First-principles data

| formula | space group | case | experimental value | theory | remark | surface energy σ [J m⁻²] |
|---|---|---|---|---|---|---|
| ε-Ag₃Sn(1 0 0) surface | - | film thickness 7.3 Å | - | PET-MAD-S 1.6 (machine-learned potential) | - | 0.72 |
| Al4PAs3 | Cm | (010) surface, 9.9 Å film | - | rSCAN | doubtful: it includes the strain energy of another functional's geometry | 0.80 |
| MgScGaO₄(11-20) surface | R3m, rhombohedral | film thickness 8.2 Å | - | LDA | doubtful: it includes the strain energy of another functional's geometry | 1.39 |
| ordered MnSi₀.₅Ge₀.₅(0 0 1) surface | P2₁, monoclinic | film thickness 13.8 Å | - | r2SCAN | doubtful: it includes the strain energy of another functional's geometry | 1.55 |
| Ta₂O₅(0 1 0) surface | Cmmm, orthorhombic | film thickness 13.0 Å | - | PBEsol | - | 0.74 |
| A-Gd₂O₃(0001) surface | - | film thickness 17.3 Å | - | rigid-ion Morse (force field) | - | 0.55 |
| Ga₂AlSb₃(1 0 0) surface | Imm2, orthorhombic | film thickness 8.7 Å | - | PBE+D3(BJ) | doubtful: it includes the strain energy of another functional's geometry | 0.70 |
| Ga2AsSb | P3m1 | (11-20) surface, 8.3 Å film | - | PET-OMAD-S (machine-learned potential) | - | 0.47 |
| ordered InP₀.₅Sb₀.₅(11-20) surface | P3m1, trigonal | film thickness 4.4 Å | - | PBEsol | - | 0.37 |
| CuAl₃(0 1 0) surface | C2/m, monoclinic | film thickness 6.9 Å | - | EAM (force field) | - | 1.24 |
| zinc-blende AlP | F-43m | (110) surface, 9.7 Å film | - | r2SCAN | doubtful: it includes the strain energy of another functional's geometry | 1.04 |
| CrB-type CaSi(0 0 1) surface | - | film thickness 15.6 Å | - | r2SCAN | doubtful: it includes the strain energy of another functional's geometry | 0.76 |
| orthorhombic InS(0 1 0) surface | - | film thickness 16.0 Å | - | PBEsol | - | 0.79 |
| NiCuAl(11-20) surface | P3m1, trigonal | film thickness 5.3 Å | - | PBEsol | - | 1.67 |
| Si₂CGe(1 1 0) surface | I-42d, tetragonal | film thickness 8.8 Å | - | PBEsol | - | 1.59 |
| C54 TiSi₂(0 1 0) surface | Fddd, orthorhombic | film thickness 10.2 Å | - | MACE-MPA-0 (machine-learned potential) | - | 2.00 |
| Cs2Se3 | Cmc21 | (100) surface, 12.2 Å film | - | PBEsol | doubtful: it includes the strain energy of another functional's geometry | 0.19 |
| Au2Ag | P-3m1 | (11-20) surface, 4.3 Å film | - | PBE | doubtful: it includes the strain energy of another functional's geometry | 0.91 |
| ordered Ge₀.₅Si₀.₅O₂(1 0 0) surface | P-42₁m, tetragonal | film thickness 4.3 Å | - | PET-OMAD-S (machine-learned potential) | - | 1.09 |
| PtSeTe(10-10) surface | P-3m1, trigonal | film thickness 6.8 Å | - | r2SCAN | doubtful: it includes the strain energy of another functional's geometry | 0.40 |
| HfZrO4 | Cmmm | (010) surface, 10.4 Å film | - | PBE | - | 1.05 |
| Mg₃SSeTe(11-20) surface | P3m1, trigonal | film thickness 6.4 Å | - | PBEsol | - | 0.45 |
| BePdF6 | R-3 | (11-20) surface, 4.8 Å film | - | PBE | - | 0.48 |
| alpha-cristobalite SiO₂(1 0 0) surface | - | film thickness 5.1 Å | SiO2 (phase not stated): mean surface energy 0.287 J/m² | BKS (force field) | - | 1.91 |